* SnGeO4 (space group P-421m), neutral Sn vacancy, 24-atom cell: HSE06 calculated energy gap between occupied and unoccupied states 0.967 eV, cell spin magnetic moment 4 μB, maximum local spin moment 0.701 μB
* indium, (001)-cut slab, about 13 Å thick, with Ag for the outermost In: PBEsol (remark: doubtful) density of states within about 0.2 eV of the Fermi energy 0.348 states/eV per atom
* gallium aluminum arsenide GaAl5As6 (space group Pmm2), P substituting for As (site 2 of 4), 1 in 12: PET-OMAD-S (machine-learned potential) energy of substitution -0.20 eV
* ZrTiN2 (space group R-3m), (11-20) surface, 6.2 Å film: PBEsol E_surf 2.89 J m-2
* Ge4S2SeTe (space group Pm): rev-vdW-DF2 average volume per atom 23.4 Å³ per atom
* In2PSb (space group P3m1), (11-20) face, 8.9 Å film: r2SCAN mean nearest-neighbor separation 2.601 angstrom, height difference between the highest and lowest nuclei in the film 7.654 angstrom, min. internuclear distance 2.503 angstrom
* Cd2Zn8S8TeSe (space group Pm): PET-MAD-S 1.6 (machine-learned potential) ΔHf -0.89 eV/atom
* beta-PdCu, (110) face, 10.7 Å film: LDA E_vac − EF 5.35 eV
* Al4SiO8 (space group C2/m), neutral vacancy on the Al sublattice (4-fold site), 26-atom cell, from the pure elements: PBEsol defect formation enthalpy ΔHf 12.08 eV
* WRuN (space group P4/nmm), (100) surface, 7.0 Å film: r2SCAN E_surf 2.81 J m-2
* Zn2SeTe (space group P3m1), I substituting for Te, 1 in 9: PBEsol energy of substitution 0.79 eV
* Ta-Nb-W compound Ta3Nb3W2 (space group Pmmm): PET-OMat-S (machine-learned potential) S-wave velocity of the polycrystalline material 1.518 km/s, ΘD (elastic) 197.2 K
* Ni-Fe compound Ni3Fe (space group I4/mmm), (100) face, 7.0 Å film: PBEsol E_vac − EF 4.81 eV
* Ti-Co-Al compound Ti2Co3Al3 (space group R3m), (11-20) face, 5.5 Å film: PBEsol E_surf 1.55 J m-2
* GaBAl2As2Sb2 (space group Cm), (010) face, 6.0 Å film: PBEsol E_surf 0.70 J m-2
* In2AlP2Sb (space group Imm2), (010) face, 4.3 Å film: r2SCAN calculated min. direct gap 1.247 eV
* Ni2GeSi (space group Pmn2_1): LDA density of states within about 0.2 eV of the Fermi energy 0.292 states/eV per atom
* 2H-tungsten ditelluride, atomically thin sheet, 2 layers: HSE06 calculated min. direct gap 1.537 eV
* rock-salt lead telluride, neutral Te self-interstitial, 32-atom cell, Te-rich: r2SCAN defect formation enthalpy ΔHf 2.47 eV
* Ti3CN2 (space group P21/m): PBE density of states within about 0.4 eV of the Fermi energy 0.366 states/eV per atom
* sodium hydroxide, atomically thin sheet: HSE06 IP 6.26 eV
* zinc-blende SiGe (space group F-43m), (110) face, 3.9 Å film, hydrogen-capped: PBEsol excess energy per unit surface area vs. the bulk and free H2 molecules 0.235 J m-2
* HZO (space group I4_1/a): PBE theoretical density 8.111 g cm⁻³, cell length a 5.100 angstrom, cell length c 10.51 angstrom, mean nearest-neighbour (NN) distance of zirconium for a coordination number of 4 2.082 angstrom
* MgCu2-type BaPd2, Cu substituting for Pd, 1 in 16: PET-MAD-S 1.6 (machine-learned potential) energy of substitution 0.76 eV